Calculated properties

When a Ga atom (bonded to 4 O; 2.70 Å from the defect) at interstitial H (charge -1; as a hydroxyl; nearest metals Zn at 2.3 Å, Zn at 2.5 Å, Ga at 2.6 Å, Zn at 2.6 Å and Ga at 2.7 Å) in amorphous InGaZnO4 is calculated with LAK on r2SCAN geometries (remark: such values missed their lab check; a learned potential made the glass; metals trap two of the electrons, and in HSE06 such forms are almost never as stable as charge +1), the quadrupole coupling C_Q of ⁷¹Ga is 17.1 MHz.
When an unsupported 8-cation-layer Hf0.5Zr0.5O2 (112) slab cleaved from the tetragonal P42/nmc phase (indexed with a = 3.6 Å, b = 3.6 Å, c = 5.2 Å, alternating Hf/Zr planes, +3% in-plane biaxial strain, unpassivated) is calculated with HSE06 on r2SCAN+rVV10 geometries (remark: not checked against measurements; it may have no barrier to the lower form; only metastable), the surface energy (mean of both faces, relative to the equally strained crystal) is 1.49 J/m2, the energy relative to the bulk monoclinic (P21/c) phase without strain is 620.3 meV per cation and the magnitude of the difference between its faces' vacuum levels is 0.00 eV.
We ran LAK on r2SCAN geometries on a Ga atom (bonded to 5 O at 1.89 to 2.06 Å) in amorphous In-Ga-Zn oxide (In:Ga:Zn = 1:3:2) (defect-free, quenched sample 1) (remark: such values missed their lab check; a learned potential made the glass) and found that its quadrupole coupling C_Q of ⁷¹Ga is 15.2 MHz.
When substitutional bromine in Nb in Im-3m is calculated with RPBE + defect scattering theory, the residual resistivity in the dilute limit is 6.25 μΩ cm per at.%.
We ran ωB97M(2)//PBE0-D3(BJ) on the gas-phase reaction Al(CH3CH2CH2CH2)(CH3)2 → Al(C2H5)(CH3)2 + C2H4 (remark: the same calculation in ωB97M-V missed its lab check on main-group barriers) and found that its activation enthalpy at 298 K (one step) is 169.4 kJ/mol.
When gaseous CuF(OH) (name: fluoro(hydroxo)copper) is calculated with ωB97M-V//ωB97X-D3(BJ), the Cu 3d share of the extra electron's orbital in the relaxed anion is 65 %, the O 2p share of the extra electron's orbital in the relaxed anion is 19 %, the Cu 4s share of the extra electron's orbital in the relaxed anion is 8 %, the F 2p share of the extra electron's orbital in the relaxed anion is 6 % and the root-mean-square radius of the extra electron's orbital in the relaxed anion is 1.2 Å.
When the reaction AsH2C(CH3)3(g) → AsHC(CH3)3* + H* (dissociative adsorption) at two bonded surface atoms (bare Si and bare Si) on otherwise H-covered Si(110) (1.25 nm² cell) is calculated with r2SCAN+rVV10, the zero-point correction to the activation barrier (from the adsorbed state) is -0.09 eV, the zero-point correction to the transition-state energy (relative to the separated reactants) is -0.05 eV, the zero-point correction to the adsorption energy before reaction is 0.04 eV and the zero-point correction to the reaction energy (from the separated reactants to the product) is 0.02 eV.
When the reaction [C4H12NSi]* + Ru(cymene)(chd) → [C4H12NSi]Ru(cymene)* + chd (Ru(cymene)(chd) = (1,3-cyclohexadiene)(p-cymene)ruthenium) at a full inhibitor layer of bis(dimethylamino)dimethylsilane (bound by SiMe2(NMe2)2 + H* → SiC4H12N* + C2H7N; 2.1 per nm²) on OH-terminated amorphous SiO2 (4.1 OH nm⁻²) (simulation cell cross-section 1.45 nm²) is calculated with HSE06-D3(BJ)//r2SCAN+rVV10 (remark: not checked against measurements; a spectator ligand has slipped on or left its metal; one patch of a glass that a learned potential made; the slab has a lower form), the reaction energy (from the separated reactants to the separated products) is 2.53 eV.
We ran ωB97M-V//r2SCAN+rVV10 on ZrCl4 adsorbed on hydroxylated monoclinic HfO2(-111), with 2.3 terminal OH and 2.3 bridging OH per nm² (coverage 0.76 per nm², reacted: split into ZrCl3 (on Hf and O) and Cl (on Hf), 1 Zr-Cl bond opened) (remark: not checked against measurements; other products may be lower) and found that its reactive adsorption energy from the gas (negative if exothermic) is -3.29 eV.
When the reactant complex of the gas-phase reaction Hf(CH3)2Cp2 + Si(OH)2(OSiH3)2 → Hf(OSi(OH)(OSiH3)2)(CH3)Cp2 + CH4 (singlet; second reactant: a molecular model of a geminal silanol; surface modeled: silica) is calculated with PBE0-D3(BJ)//ωB97X-D3(BJ) (remark: not checked against measurements), the enthalpy at 298 K relative to the separated reactants is -31.9 kJ/mol.
When the reaction C2H5* → CH3CH* + H* on Si-terminated ZrSi2(021) (axes c < a < b) is calculated with harmonic transition-state theory on optB88-vdW//rev-vdW-DF2 (remark: the same calculation in rev-vdW-DF2 missed its lab check on barriers), the log10 of the forward rate constant in s⁻¹ (200 °C) is 2.9, the log10 of the forward rate constant in s⁻¹ (300 °C) is 4.7, the log10 of the forward rate constant in s⁻¹ (400 °C) is 5.9 and the log10 of the backward rate constant in s⁻¹ (300 °C, per site at unit coverages) is 6.6.
We ran DFT (r2SCAN) on a Ga atom (bonded to 4 O; 3.76 Å from the defect) at an O vacancy holding one H (charge +1; as H on metal; the missing O was bonded to 1 In, 1 Ga and 1 Zn; nearest metals In at 1.8 Å, Zn at 2.5 Å, Ga at 2.6 Å, In at 3.2 Å and Zn at 3.4 Å) in amorphous multicomponent oxide with In, Ga and Zn cations in a mole ratio of 1:1:4 (remark: not checked against measurements; a learned potential made the glass; without the cell's charged background, about 0.2 eV higher per unit of positive charge; with the core hole its sign may differ) and found that its initial-state Ga 1s binding-energy shift (relative to its element's mean in the defect-free film) is 0.05 eV and its initial-state Ga 1s binding-energy shift (relative to the same atom without the defect) is 0.25 eV.
When ruthenium at the titanium position in C54-TiSi2 is calculated with DFT (r2SCAN) (remark: not checked against measurements), the lowest principal value of the elastic dipole (positive if it expands the crystal) is -6.7 eV, the middle principal value of the elastic dipole (positive if it expands the crystal) is -5.5 eV and the highest principal value of the elastic dipole (positive if it expands the crystal) is -4.3 eV.
When an O atom (bonded to O, and to Rh of the surface) of intact adsorbed O2 on clean (111) surface of rhodium (areal coverage of 1.01 per square nanometer) is calculated with RPBE ΔSCF on r2SCAN+rVV10 geometries, the core-level O 1s binding energy (from the Fermi level, calibrated to one measured line) is 530.53 eV.
When the gas-phase reaction Ca(OtBu)2 → Ca(OH)(OtBu) + Me2C=CH2 is calculated with r2SCAN-D4//PBE0-D3(BJ) (remark: not checked against measurements), the activation enthalpy at 298 K (one step) is 253.6 kJ/mol.
We ran RPBE on Co migration by the vacancy mechanism in Co in Fm-3m (path: a nearest-neighbour hop) (remark: this method missed its lab check) and found that its lowest principal value of the saddle's elastic dipole less the ground state's orientation average (positive if it expands the crystal) is -1.4 eV, its middle principal value of the saddle's elastic dipole less the ground state's orientation average (positive if it expands the crystal) is 0.4 eV and its highest principal value of the saddle's elastic dipole less the ground state's orientation average (positive if it expands the crystal) is 6.6 eV.